Calculated properties

Task: estimate the ωB97M-V/C-PCM//B3LYP-D4 with no outer waters result for the formation of [Ni(NH₃)₄(H₂O)₂]²⁺ from [Ni(NH₃)₃(H₂O)₃]²⁺ and NH₃ in aqueous solution with release of H₂O (remark: the same calculation in ωB97M-V/SMD missed its lab check).
Answer: log K for binding at 25 °C 3.3

Q: What does DLPNO-CCSD(T)/CBS//B3LYP-D4 plus ωB97M-V/SMD solvation with no outer waters give for [TiF₄(H₂O)₂] + F⁻ = [TiF₅(H₂O)]⁻ + H₂O in water (remark: the same calculation in ωB97M-V/SMD missed its lab check; the method's mean absolute error on like measurements is 9.5 log units)?
A: The log K for binding at 25 °C is 20.2.